CaPd<sub>12</sub>Sn<sub>3</sub> in P4/mmm, Ga<sub>Sn</sub> (site 2 of 2), substituted fraction x = 1/6; HSE; average DOS within approximately ±0.4 eV of the Fermi level: 0.342 states/eV per atom